DFT results

r2SCAN predicts that Pt8Mn (I4/mmm, No. 139) has a density of states within about 0.4 eV of the Fermi level of 1.015 states/eV per atom, a spin polarisation near the Fermi level of 14.47 % and a largest spin moment on one atom of 4.122 μB. r2SCAN+SOC predicts that Sc4InAl (Amm2) has a density of states within about 0.4 eV of the Fermi level of 1.075 states/eV per atom. HSE06 gives a W dopant on a Ca site (WCa) in MgZn2-type Cd2Ca (sublattice concentration 1/12) a density of states within about 0.4 eV of the Fermi level of 0.435 states/eV per atom. r2SCAN predicts that HgYb (Pm-3m, No. 221) (remark: doubtful: the average over energy may be far from the value at the Fermi level itself, and can even change the other way) has a density of states within about 0.4 eV of the Fermi level of 4.989 states/eV per atom. r2SCAN gives a neutral vacancy on the Ba sublattice (VBa) in GaAgMg2Ba (I4mm, No. 107) (25-atom simulation cell) a density of states within about 0.4 eV of the Fermi level of 0.582 states/eV per atom. r2SCAN predicts that a neutral La vacancy in LaRuNAs (P4/nmm) (32-atom cell) has a density of states within about 0.4 eV of the Fermi level of 0.379 states/eV per atom. r2SCAN predicts that a Ta dopant on a Ti site (TaTi) in B11 CuTi (sublattice concentration 1/16) has a density of states within about 0.4 eV of the Fermi level of 0.542 states/eV per atom. optPBE-vdW gives a neutral Sn-on-Ti antisite (site 2 of 2) in Ti4SnSiN2 (P-6m2) (32-atom cell) a density of states within about 0.4 eV of the Fermi level of 0.590 states/eV per atom. rVV10 predicts that a Pt dopant on a Ta site (PtTa) (site 2 of 2) in TaSe3 (tantalum triselenide) (P21/m, No. 11) (sublattice concentration 1/8) has a density of states within about 0.4 eV of the Fermi level of 0.313 states/eV per atom. r2SCAN+SOC predicts that a C dopant on a N site (CN) (site 3 of 4) in Al2W3NbN6 (R3, No. 146) (C doping level: 5.56%) (remark: doubtful: the cells may differ in a second way, such as a distortion that only some of them made, so their differences needn't come from the stated change) has a density of states within about 0.4 eV of the Fermi level of 0.259 states/eV per atom. GFN1-xTB (tight binding) gives MoSi3C4 (Pmm2, No. 25) a density of states within about 0.4 eV of the Fermi level of 0.360 states/eV per atom. HSE06 predicts that Pb substituting for Bi in Ti6ZnBi (Pm-3) (1 in 4) has a density of states within about 0.4 eV of the Fermi level of 1.010 states/eV per atom.